formula	space group	system	functional	result
tetragonal AuAlI4	No. 82	-	PET-OMAD-S+D3(BJ) (machine-learned potential)	Hill shear modulus 9.56 GPa; Hill Young's modulus EH 24.29 GPa; elastic stiffness coefficient c11 25.21 GPa; elastic stiffness coefficient c12 12.10 GPa; elastic stiffness coefficient c13 14.66 GPa; elastic stiffness coefficient c33 26.33 GPa
trigonal Fe3Al2Ge	No. 164	on the lattice of Fe3Al2Si	WC	magnetization M 0.15 μB/atom
rhombohedral silver thioaluminate	No. 166	-3.6% uniaxial strain along [1-100], other dimensions held	DFT (r2SCAN)	E_strained − E_unstrained 10.54 meV atom⁻¹; σ_uniaxial (tensile > 0) -4.872 GPa
monoclinic In3GaSe3S	No. 8	+0.5% uniaxial strain along [001]	HSE06+D3(BJ)	theoretical bandgap energy 1.31 eV
Cs2CaCl2I2	I4/mmm	-1.5% uniaxial strain along [100]	DFT (r2SCAN)	E_strained − E_unstrained 1.005 meV atom⁻¹; σ_uniaxial (tensile > 0) -0.528 GPa
triclinic Au2Tl2I3Br5	No. 1	+3% biaxial strain in the (001) plane	hybrid DFT (HSE06)	theoretical Eg^dir 1.356 eV
trigonal HfSeTe	No. 164	-	optB88-vdW	lowest q = 0 optical phonon frequency ν_opt (minus sign if imaginary) 21.71 cm^-1
GaBiS3	P21/m	-	DFT (PBEsol)	orientationally averaged effective hole mass (harmonic average) 0.580 mₑ; Hill shear modulus 18.13 GPa; Hill Young's modulus EH 47.41 GPa; maximum zone-centre phonon frequency ω_max of the modelled cell 331.6 cm^-1; isotropic Poisson ratio (VRH) 0.308; aggregate compressional wave velocity VP 3.498 km s⁻¹